At the r2SCAN meta-GGA level, Mg migration along the Σ9 (221)[1-10] symmetrical tilt grain boundary in fcc Cu (remark: this method missed its lab check) shows a segregation energy referenced to the solute's lowest-energy site in bulk Cu (negative values favor segregation) of -0.32 eV. At the RPBE level, Co diffusion along the coincidence interface of Cu(111) with Si-terminated 3C-SiC(111) (matched at 13:9 surface cells, rotated by 13.9°, SiC strained by -1.4% and -1.4%) (remark: the same calculation in r2SCAN missed its lab check; an idealized interface) shows a segregation energy referenced to the solute's lowest-energy site in bulk Cu (negative values favor segregation) of -0.40 eV.